Simulation summary

SiGe in P-3m1, No. 164, (11-20) facet, film thickness: 5.9 Å, termination: H by PBE => computed smallest direct gap 2.208 eV
InAl2P3 in Imm2, No. 44, (100) facet, 4.0 Å thick by HSE06@PBE => computed smallest direct gap 3.067 eV
InAl3N4 in Cm, No. 8 by r²SCAN => computed smallest direct gap 2.761 eV
CdPdO2 in Pmna, No. 53, (110) facet, 7.0 Å thick by LDA => computed smallest direct gap 0.487 eV